Computed values

HSE06 ΔSCF on r2SCAN+rVV10 geometries run on (101)-oriented α-cristobalite SiO2 with a single-silanol surface concentration of 4.9 × 10¹⁴ cm⁻², C atom (in C2H5F4W; bonded to 2 H, C and W) of the adsorbed product of the step O-WF5* + BEt3 → O-WEtF4* + BEt2F (earlier: WF6 binds at O-H and loses F as HF), adsorbate coverage of 0.61 per nm² (remark: not checked against measurements; the product may have lower forms) finished: core-level C 1s binding-energy shift (relative to C bonded to 3 H and C in gaseous BEt3) = -0.20 eV
DFT-PBEsol run on WC-type tantalum mononitride, vacancy-assisted diffusion of substitutional zinc on tantalum sites, path: the lowest for long-range travel within one plane (remark: a doubtful electronic state; not checked against measurements) finished: lowest eigenvalue of the saddle-point elastic dipole tensor relative to the orientation-averaged ground state (positive for lattice expansion) = 1.4 eV, second-largest eigenvalue of the migration dipole tensor P_sad − ⟨P_gs⟩, ground state averaged over its orientations, positive sign for dilation = 3.3 eV, largest principal value of the saddle-point elastic dipole tensor relative to the orientationally averaged ground-state dipole tensor (positive for lattice expansion) = 14.4 eV
HSE06//r2SCAN+rVV10 run on hydroxylated m-ZrO2(-111) (4.5 bridging OH nm⁻²) after exchange of 1.5 OH nm⁻² for Br, 1.33 nm² supercell finished: ΔE_vac vs. the unmodified surface (referenced to the potential deep in the slab) = 0.74 eV
DFT (LDA) run on wurtzite Al0.67Sc0.33N doped with 16.7% Ga on the cation sites, film orientation (0001), +2% biaxial strain, Al24Sc16Ga8N48 simulation cell, one quasi-random structure (remark: the same calculation in HSE06 missed its lab check) finished: calculated band-gap energy (counting any defect levels) = 2.65 eV
r2SCAN+rVV10 run on AlN(10-10), with one F on each top Al and one H on each top N, after adsorbing 2.2 HF per nm², 0.93 nm² supercell (remark: a rebuilt layer, which a real surface needn't reach) finished: ΔE_vac vs. the unmodified surface (referenced to the potential deep in the slab) = -1.40 eV
a collision-limit estimate on r2SCAN-D4//PBE0-D3(BJ) run on gas-phase reaction Hf(NH2)2(NMe2)2 → Hf(NH2)(NMe2)2 + NH2 (remark: not checked against measurements) finished: upper bound on log10(k∞/s⁻¹) at 200 °C = -28.1, upper bound on log10(k∞/s⁻¹) at 300 °C = -20.1, upper bound on log10(k∞/s⁻¹) at 400 °C = -14.5
r2SCAN+rVV10 run on AlMe3 adsorbed on Cu(100), with half a layer of Cl in fourfold hollows (c(2×2)), coverage 0.99 per nm², intact (remark: not checked against measurements; counts from the monomer, though the vapour can be largely dimers) finished: ΔE_ads (negative means binding) = -0.51 eV
r2SCAN-D4//PBE0-D3(BJ) run on the gas-phase reaction InCl2(StBu) → InCl2(SH) + Me2C=CH2 (remark: not checked against measurements) finished: reaction enthalpy at 298 K = 77.6 kJ mol⁻¹
DFT-PBEsol run on β-Si3N4(0001) with 6.0 NH2 and 6.0 NH per nm², band of the Si-N stretch of NH2 bonded to Si (mixed with the motion of the slab's own bonds; 3 modes per cell) at the reacting site after the step N-H* + MoF6 → N-MoF5* + HF, 1.5 nm² cell (remark: such values missed their lab check in r2SCAN+rVV10; the product may have lower forms) finished: intensity-weighted band centre (harmonic) = 842 cm^-1
LC-ωPBE-D3(BJ)/SMD//B3LYP-D4 run on HF-induced Si–H bond breaking in the silicon model cluster SiH(SiH3)2–H in water, associative pathway, 3 additional explicit waters, etchant concentration 1 mol/L (remark: this method missed its lab check; the change with temperature is unreliable) finished: log10 of the per-bond transition state theory rate in s⁻¹ at 80 °C in 1 M etchant = -1.6
r2SCAN+SOC + Boltzmann transport with a constant mean free path run on cubic Pd3YS4 (space group Pm-3n), r2SCAN-optimized geometry (remark: not checked against measurements) finished: three-axis-averaged transverse orbital Δρ/ρ(0) at Bℓ = 100 T nm (ℓ the mean free path) = 2.5 %, three-axis-averaged transverse orbital Δρ/ρ(0) at Bℓ = 1000 T nm (ℓ the mean free path) = 70 %, ordinary (orbital) longitudinal magnetoresistance averaged over three axes at a field–mean-free-path product of 100 T nm = 1.2 %, ordinary (orbital) longitudinal magnetoresistance averaged over three axes at a field–mean-free-path product of 1000 T nm = 15 %
PBE0-D3(BJ)//ωB97X-D3(BJ) run on gas-phase dissociative electron attachment e⁻ + Cu(acac)(NH3) → Cu(NH3)⁻ + acac, acac: acetylacetonato (remark: not checked against measurements) finished: thermodynamic threshold (T = 0 K) = 3.55 eV
optB88-vdW//rev-vdW-DF2 run on dissociation of adsorbed MoOF2 into adsorbed MoOF and F on Mo(321) (remark: this method puts whole depositions too far uphill) finished: reaction energy relative to isolated adsorbed species, without coadsorbate interactions = -0.73 eV
PBEsol ΔSCF on r2SCAN+rVV10 geometries run on F/a-Al2O3 at 7.2 F atoms nm⁻², Cl atom (bonded to Ti, and to Al of the surface; Cl-Ti 2.37 Å, Cl-surface Al 2.51 Å) of intact adsorbed TiCl4, adsorbate coverage of 0.90 per nm² (remark: its lab check passed, but had no case like this; one small patch, and a learned potential made the glass; the surface is metastable, as it has a lower form; partly dissociated, with a bond stretched by over 18%; a bond of the surface opens) finished: binding energy E_b of the chlorine 2p3/2 level with respect to the vacuum level of the surface without adsorbates (calibrated to one measured line) = 205.08 eV
DFT-r2SCAN run on Ge (space group Fd-3m), slip by 1/2[1-10] on (111), in the shuffle set, under 3% tensile strain along the plane's normal, counting the work against that constant stress (remark: not checked against measurements) finished: γ_us (normal relaxation only) = 1404 mJ/m², fractional slip displacement at the energy maximum, relaxed only along the plane normal = 0.5, peak restoring shear stress from the GSFE curve, normal-only relaxation = 11.82 GPa
PBE0-D3(BJ)//ωB97X-D3(BJ) run on gas-phase dissociative electron attachment e⁻ + SnCl3(NEtMe) → SnCl2(NEtMe) + Cl⁻ (remark: not checked against measurements) finished: thermodynamic threshold (T = 0 K) = -0.32 eV
HSE06 on r2SCAN geometries run on non-crystalline Ga-Zn oxide of metal composition Ga:Zn = 1:1, Zn atom (with a share of the trapped electrons; neighbours O at 2.01, 2.20 and 2.27 Å; nearest metal Zn at 2.49 Å; 2.59 Å from the defect) at interstitial H (charge -1; as a hydroxyl; nearest metals Zn at 2.5 Å, Ga at 2.6 Å, Zn at 2.6 Å, Zn at 2.6 Å and Zn at 2.6 Å) (remark: such values missed their lab check; a learned potential made the glass; it may ionize in a larger cell; metals trap two of the electrons, and in HSE06 such forms are almost never as stable as charge +1; includes a lasting rearrangement of the glass; the sign means little, as η is near 1) finished: ⁶⁷Zn C_Q = 21.0 MHz, η (EFG) = 0.97
LAK on r2SCAN geometries run on amorphous In-Ga-Zn oxide (In:Ga:Zn = 2:1:1), O atom (bonded to 4 In; 3.47 Å from the defect) at an O vacancy holding one H (charge +1; as H on metal; the missing O was bonded to 3 In and 1 Zn; nearest metals Zn at 1.9 Å, In at 2.2 Å, In at 2.4 Å, In at 2.6 Å and In at 3.5 Å) (remark: such values missed their lab check; a learned potential made the glass; the sign means little, as η is near 1) finished: C_Q(¹⁷O) = 1.75 MHz
harmonic transition-state theory on optB88-vdW//rev-vdW-DF2 run on SiH4* dissociation to SiH3* + H* over the Ru/Si-terminated CsCl-type RuSi(110) slab (remark: the same calculation in rev-vdW-DF2 missed its lab check on barriers; it probably has a faster way to split) finished: log10(k_f/s⁻¹) at 200 °C = 10.1, log10(k_f/s⁻¹) at 300 °C = 10.7, log10(k_f/s⁻¹) at 400 °C = 11.2, log10 k_b (s⁻¹ per site, unit coverages) at 300 °C = 10.0, log10 of the reaction probability per gas-surface collision at 300 °C = 0.0
DFT-HSE06 run on N on O's site in amorphous In-Ga oxide (In:Ga = 1:1), at an O site originally bonded to Ga at 1.85 Å, Ga at 1.88 Å, Ga at 2.04 Å (remark: a learned potential made the glass; not checked against measurements, and a related check on crystals missed; one site in one model) finished: energy change on filling the oxygen vacancy from ½N2 (charge 0 before and -1 after, Fermi level at the conduction band edge, negative if favourable) = -0.19 eV, energy change on filling the oxygen vacancy from ½N2 (charge +2 before and -1 after, Fermi level at the conduction band edge, negative if favourable) = 0.04 eV
CCSD(T)//ωB97X-D3(BJ) run on fragmentation of gaseous CF3COOH into CF3 and HOCO⁻ upon electron capture, parent molecule: trifluoroacetic acid (remark: not checked against measurements) finished: thermodynamic threshold (T = 0 K) = 2.38 eV
B2GP-PLYP-D3(BJ)//ωB97X-D3(BJ) run on gas-phase dissociative ionization e⁻ + InMeF2 → InMeF⁺ + F + 2 e⁻ (remark: not checked against measurements) finished: thermodynamic threshold (T = 0 K) = 11.90 eV
r2SCAN with semicore states run on amorphous InGaZnO4, 24 In atoms, defect-free, quenched sample 1 (remark: such values missed their lab check, which had only other elements; a learned potential made the glass) finished: absolute indium-115 quadrupolar coupling C_Q averaged over all indium atoms = 236 MHz, ⟨abs(C_Q)⟩ of ¹¹⁵In over the 16 sites with 5 In–O bonds each = 260 MHz, ⟨abs(C_Q)⟩ of ¹¹⁵In over the 8 sites with 6 In–O bonds each = 188 MHz
ωB97M-V//ωB97X-D3(BJ) run on gaseous IrI4, name: iridium tetraiodide (remark: not checked against measurements) finished: adiabatic ionization energy = 8.32 eV